{"formula": "(0 0 1)-oriented tetragonal HfCoAuZn surface", "sg": "I-4m2, No. 119", "xc": "DFT (r2SCAN)", "electron work function [eV]": 3.8}
{"formula": "(1 0 0)-oriented cubic NiRuSb6 surface", "sg": "Pn-3, No. 201", "case": "spin polarisation off", "xc": "DFT (r2SCAN)", "electron work function [eV]": 4.6}
{"formula": "(0001)-oriented trigonal CaGe4 surface", "sg": "P-3m1, No. 164", "xc": "DFT (r2SCAN)", "electron work function [eV]": 4.9}
{"formula": "Ta2FeIrGeSb", "sg": "Pmn21", "case": "(010) surface, no spin", "xc": "r2SCAN+rVV10", "electron work function [eV]": 4.3}